Computed values

Q: What does DFT-PBEsol give for Mn substituting for V in Nb3VS6 (P6322) (1 in 4)?
A: The cell parameter a is 5.723 Å, the c-axis lattice parameter is 12.03 Å, the mean dopant–neighbour distance over the 6 closest atoms is 2.421 Å and the relative change in volume per atom is 0.281 %.